Computed values

[a mean-field microkinetic model on rev-vdW-DF2 (worse than guessing on published processes)] thermal ALD cycle MoO2F2 / purge / Si2H6 / purge for Mo on Mo(110), doses: 10 Pa for 2 s then 100 Pa for 10 s, with 5 s purges (remark: this model missed its lab check; some by-products' volatility is assumed; saturation is unsure, as dense layers rebuild the surface; no growth of Mo, with solid SiO2 favoured; that may be false, as this functional puts deposition too far uphill): net Mo deposition per ALD cycle at 100 °C = 0.00 atoms/nm², net Mo deposition per ALD cycle at 200 °C = 0.00 atoms/nm², net Mo deposition per ALD cycle at 300 °C = 0.00 atoms/nm², net Mo deposition per ALD cycle at 400 °C = 0.00 atoms/nm²